Simulation summary

Ge(110):H (1 H per top Ge), etch step (*Ge)(*GeH)2Ge(CH3) + HF(g) → (*Ge)(*GeH)GeF(CH3) + *GeH2 (HF breaking the Ge-Ge chain bond), 1.36 nm² cell
functional: transition-state theory on r²SCAN+rVV10
remark: this method missed its lab check on barriers
log10 of the rate of crossing the barrier in s⁻¹ (from the gas at 1 Torr, per free site, 25 °C): -27.8
log10 of the rate of crossing the barrier in s⁻¹ (from the gas at 1 Torr, per free site, 250 °C): -14.5
log10 of the rate of crossing the barrier in s⁻¹ (from the gas at 1 Torr, per free site, 600 °C): -7.3
log10 of the rate constant of crossing the barrier in s⁻¹ (from the adsorbed state, 25 °C): -21.7
log10 of the rate constant of crossing the barrier in s⁻¹ (from the adsorbed state, 250 °C): -7.2

α-cristobalite SiO2(101) terminated by 4.9 non-geminal single silanol groups per nm², reaction O-SiMe2(OMe)* + O3 → O-SiMe(OMe)(OOOMe)* (oxidant's insertion; following O-H* + SiMe2(OMe)2 → O-SiMe2(OMe)* + MeOH; the grafted Si is bonded to one O of the surface), 1.63 nm² cell
functional: transition-state theory on RPBE//r²SCAN+rVV10
remark: not checked against measurements; a lower path may exist; one determinant describes ozone poorly
log10 of the rate of crossing the barrier in s⁻¹ (from the gas at 1 Torr, per free site, 100 °C): -15.3
log10 of the rate of crossing the barrier in s⁻¹ (from the gas at 1 Torr, per free site, 200 °C): -11.7
log10 of the rate of crossing the barrier in s⁻¹ (from the gas at 1 Torr, per free site, 300 °C): -9.2
log10 of the rate of crossing the barrier in s⁻¹ (from the gas at 1 Torr, per free site, 400 °C): -7.5

F-terminated α-Al2O3(0001) (15.3 F/nm²), ligand transfer F* + BI3 → I* + BFI2, which hands I to a top Al atom (originally bonded to 3 O and 3 F), 1.37 nm² cell
functional: transition-state theory on rev-vdW-DF2//r²SCAN+rVV10
remark: r2SCAN+rVV10 missed its lab check on barriers; a surface atom is also pulled from its site
log10 of the rate of crossing the barrier in s⁻¹ (from the gas at 1 Torr, per free site, 150 °C): -29.1
log10 of the rate of crossing the barrier in s⁻¹ (from the gas at 1 Torr, per free site, 250 °C): -23.3
log10 of the rate of crossing the barrier in s⁻¹ (from the gas at 1 Torr, per free site, 350 °C): -19.4
log10 of the rate constant of crossing the barrier in s⁻¹ (from the adsorbed state, 150 °C): -20.2
log10 of the rate constant of crossing the barrier in s⁻¹ (from the adsorbed state, 250 °C): -13.9
log10 of the rate constant of crossing the barrier in s⁻¹ (from the adsorbed state, 350 °C): -9.6